beta-Cr2N (P-31m), B substituting for N (site 1 of 2), 16.7% B by HSE06 -> mean density of states in a window of roughly ±0.4 eV centred on E<sub>F</sub> 0.665 states/eV per atom
MoW<sub>2</sub>NbB<sub>4</sub> (Amm2, No. 38), Ga-for-B substitution (Ga<sub>B</sub>) (site 1 of 3), 1 in 12 by rMGGAC -> mean density of states in a window of roughly ±0.4 eV centred on E<sub>F</sub> 0.378 states/eV per atom